Task: estimate the r2SCAN+D3(BJ) result for NbMoSe4 (R3m).
Answer: lattice constant a 3.382 Å, lattice constant c 76.65 Å, density 6.623 g/cm³, mean distance to the nearest neighbour 2.561 Å, shortest distance from Se to its first shell of neighbours 2.542 Å and longest distance from Se to its first shell of neighbours 2.582 Å